DFT results

Q: What does DFT (r2SCAN) give for chromium titanium nitride (CrTiN₂) (Cm) (remark: doubtful: it includes the strain energy of another functional's geometry)?
A: The formation energy from the elements is -1.22 eV/atom.

Task: estimate the DFT (PBEsol) result for MnTiF6 (R-3).
Answer: formation energy from the elements -3.02 eV/atom

Task: estimate the DFT (LDA) result for Ba₂Pt₄GeSb₃ (P4̄m2) (remark: doubtful: it includes the strain energy of another functional's geometry).
Answer: formation energy from the elements -0.77 eV/atom

Task: estimate the PET-MAD-S 1.6 (machine-learned potential) result for Sc₄Te₃Se (Pm3̄m) (ordered, space group Imma, 50% unlike pairs).
Answer: formation energy from the elements -1.39 eV/atom

Q: What does TM give for Pb3Cd2Te5 (R-3m) (remark: doubtful: it includes the strain energy of another functional's geometry)?
A: The formation energy from the elements is -0.34 eV/atom.

Q: What does PET-OMat-S+D3(BJ) (machine-learned potential) give for Cd₆S₅Te (C2)?
A: The formation energy from the elements is -0.62 eV/atom.

Q: What does DFT (r2SCAN) give for lead ruthenium oxide (PbRuO₃) (P2₁/m)?
A: The formation energy from the elements is -1.10 eV/atom.

Task: estimate the hybrid DFT (HSE06) result for titanium molybdenum germanide (Ti₃MoGe₂) (P3̄m1) (remark: doubtful: it includes the strain energy of another functional's geometry).
Answer: formation energy from the elements -0.54 eV/atom

Q: What does SevenNet-0 (machine-learned potential) give for gold gallium selenide (AuGaSe₂) (P4̄m2)?
A: The formation energy from the elements is -0.35 eV/atom.

Q: What does PET-OMat-S (machine-learned potential) give for Rb₂SnPbAsBi (P3m1) (ordered, space group P3m1, 50% unlike pairs)?
A: The formation energy from the elements is -0.28 eV/atom.

Q: What does DFT (r2SCAN) give for magnesium cadmium zinc oxide (Mg₂Cd₃ZnO₆) (P2/m)?
A: The formation energy from the elements is -1.77 eV/atom.

Task: estimate the DFT (PBEsol) result for sodium lithium tantalum oxide (NaLiTa₂O₆) (R3) (ordered, space group R3, 50% unlike pairs).
Answer: formation energy from the elements -2.57 eV/atom